Computed values

Compound & Space group & Method & Remark & Result \\
\hline
Hf5TiIn2 & C222, No. 21 & PBEsol & - & bulk modulus K 113 GPa \\
YRhCoP2 & I-4m2 & PBEsol & not the ground state & bulk modulus K 164 GPa \\
RbBaP & P6_3/mmc, No. 194 & optB88-vdW & - & enthalpy of formation -0.81 eV/atom \\
Pd4ZnCuAl2 & Cmmm & r2SCAN & without LO-TO splitting & ω_max(Γ) 292 1/cm \\